DFT results

We ran HSE06+D3(BJ) on S_O near the a-HfO$_2$/monolayer WS$_2$ interface (1.3 Å into the amorphous HfO2 from interface 1, at a site bonded to 3 Hf) (remark: one site in one model; includes a wider rearrangement of the stack; this method missed its lab check) and found that its energy separation from the monolayer WS$_2$ VBM up to the (+2/0) transition level is 0.66 eV, its (+2/0) thermodynamic charge transition level referenced to the conduction-band minimum of monolayer WS$_2$, positive downward is 1.41 eV, its +2/0 CTL referenced to the VBM of amorphous HfO$_2$ is 1.93 eV and its separation between the amorphous HfO$_2$ conduction-band edge and the +2/0 trap level, E$_C$ − E$_t$ is 3.63 eV.